First-principles data

YSeCl in F-43m | GW (G0W0@PBE) | onset of strong absorption (10 per μm): 4.363 eV | reflectance at 589 nm: 16.14 % | refractive index at 589 nm: 2.343 | extinction coefficient at 589 nm: 0.000 | refractive index at 193 nm: 2.274 | extinction coefficient at 193 nm: 1.526
NaO in #136 | mTASK | onset of strong absorption (10 per μm): 9.315 eV | reflectance at 589 nm: 1.952 % | refractive index at 589 nm: 1.325 | extinction coefficient at 589 nm: 0.000 | refractive index at 193 nm: 1.379 | extinction coefficient at 193 nm: 0.005
YSbO2F2 in #115 | TM | onset of strong absorption (10 per μm): 3.157 eV | reflectance at 589 nm: 18.78 % | refractive index at 589 nm: 2.529 | extinction coefficient at 589 nm: 0.000 | refractive index at 193 nm: 2.285 | extinction coefficient at 193 nm: 1.279
K2TiTeO6 in #225 | DD-r2SCANH | onset of strong absorption (10 per μm): 4.715 eV | reflectance at 589 nm: 12.51 % | refractive index at 589 nm: 2.095 | extinction coefficient at 589 nm: 0.000 | refractive index at 193 nm: 1.484 | extinction coefficient at 193 nm: 1.176
3R-AgGaO2 | r2SCAN meta-GGA | onset of strong absorption (10 per μm): 3.370 eV | reflectance at 589 nm: 18.37 % | refractive index at 589 nm: 2.500 | extinction coefficient at 589 nm: 0.000 | refractive index at 193 nm: 1.088 | extinction coefficient at 193 nm: 0.934
Li2SrPbAs2 in #164 | TASK | onset of strong absorption (10 per μm): 2.028 eV | reflectance at 589 nm: 44.59 % | refractive index at 589 nm: 4.915 | extinction coefficient at 589 nm: 0.700 | refractive index at 193 nm: 1.320 | extinction coefficient at 193 nm: 1.413
RbKO in F-43m | r2SCAN meta-GGA | onset of strong absorption (10 per μm): 3.327 eV | reflectance at 589 nm: 10.25 % | refractive index at 589 nm: 1.942 | extinction coefficient at 589 nm: 0.000 | refractive index at 193 nm: 1.799 | extinction coefficient at 193 nm: 0.690
BiTaO4 in #5 | r2SCAN meta-GGA | onset of strong absorption (10 per μm): 3.994 eV | reflectance at 589 nm: 16.93 % | refractive index at 589 nm: 2.398 | extinction coefficient at 589 nm: 0.000 | refractive index at 193 nm: 1.978 | extinction coefficient at 193 nm: 1.722
RbAuO2 in #12, same cell size and shape as KAuO2 | HSE06 hybrid DFT | onset of strong absorption (10 per μm): 4.562 eV | reflectance at 589 nm: 11.41 % | refractive index at 589 nm: 2.020 | extinction coefficient at 589 nm: 0.000 | refractive index at 193 nm: 1.933 | extinction coefficient at 193 nm: 0.837
KO in #136 | r2SCAN meta-GGA (remark: doubtful: it relaxed to a cell whose proportions differ from the given one's by over 8%) | onset of strong absorption (10 per μm): 5.808 eV | reflectance at 589 nm: 5.824 % | refractive index at 589 nm: 1.636 | extinction coefficient at 589 nm: 0.000 | refractive index at 193 nm: 1.750 | extinction coefficient at 193 nm: 0.295
RbIO3 in Pmn21 | GW (G0W0@r2SCAN) | onset of strong absorption (10 per μm): 4.494 eV | reflectance at 589 nm: 11.26 % | refractive index at 589 nm: 2.010 | extinction coefficient at 589 nm: 0.000 | refractive index at 193 nm: 2.015 | extinction coefficient at 193 nm: 0.972
Sc3Rb2CuO6 in #12 | DFT (PBEsol) (remark: doubtful: it relaxed to a cell whose proportions differ from the given one's by over 8%) | onset of strong absorption (10 per μm): 3.686 eV | reflectance at 589 nm: 15.49 % | refractive index at 589 nm: 2.298 | extinction coefficient at 589 nm: 0.000 | refractive index at 193 nm: 1.976 | extinction coefficient at 193 nm: 1.161
Sr3Lu2O5Te in #123, same cell size and shape as Sr3Sc2O5Te | r2SCANh | onset of strong absorption (10 per μm): 4.471 eV | reflectance at 589 nm: 13.84 % | refractive index at 589 nm: 2.185 | extinction coefficient at 589 nm: 0.000 | refractive index at 193 nm: 2.454 | extinction coefficient at 193 nm: 1.446